Calculated properties

Si(100) (2×1) surface with two H per dimer, one on each dimer atom, reaction Si-H* + MgCp2 → Si-Mg(C5H5)* + CpH (ligand exchange on a hydrogen-ended surface), periodic surface cell, 1.18 nm² by transition-state theory on r²SCAN+rVV10 (remark: not checked against measurements) -> log10(k/s⁻¹) from the adsorbed state at 100 °C -4.6, log10(k/s⁻¹) from the adsorbed state at 200 °C -0.9, log10(k/s⁻¹) from the adsorbed state at 300 °C 1.5, log10(k/s⁻¹) from the adsorbed state at 400 °C 3.2
amorphous SiO<sub>2</sub> with 4.1 OH/nm², reaction O-H* + Hf(NEtMe)4 → O-Hf(NEtMe)3* + HNEtMe (first ligand exchange), periodic surface cell, 1.45 nm² by transition-state theory on HSE06-D3(BJ)//r²SCAN+rVV10 (remark: r2SCAN+rVV10 missed its lab check on barriers; a barrierless path may exist; a lower path may exist; one patch of a glass that a learned potential made) -> log10(k/s⁻¹) from the adsorbed state at 100 °C 11.2, log10(k/s⁻¹) from the adsorbed state at 200 °C 11.5, log10(k/s⁻¹) from the adsorbed state at 300 °C 11.7, log10(k/s⁻¹) from the adsorbed state at 400 °C 11.9
otherwise H-covered 4H-SiC(000-1) with bilayer steps, reaction Br* + H* → HBr(g) (recombinative desorption) at an atom of a step's edge and a top atom bonded to it (Si-Br and C-H), 2.62 nm² cell by transition-state theory on RPBE//r²SCAN+rVV10 (remark: r2SCAN+rVV10 missed its lab check on barriers; the products lie above the transition state; the saddle may be that of another motion) -> log₁₀ of the first-order rate constant for barrier crossing at 1100 °C, in s⁻¹ 3.2, log₁₀ of the first-order rate constant for barrier crossing at 1350 °C, in s⁻¹ 5.0, log₁₀ of the first-order rate constant for barrier crossing at 1600 °C, in s⁻¹ 6.4
clean Si(001)-2×1, with its top three layers of Ge, reaction SiH2Cl2(g) → SiHCl2* + H* (dissociative adsorption) at the two atoms of one dimer (bare Ge and bare Ge), 2.36 nm² cell by transition-state theory on rev-vdW-DF2//r²SCAN+rVV10 (remark: r2SCAN+rVV10 missed its lab check on barriers) -> log10(k/s⁻¹) from the adsorbed state at 800 °C 8.8, log10(k/s⁻¹) from the adsorbed state at 1000 °C 9.3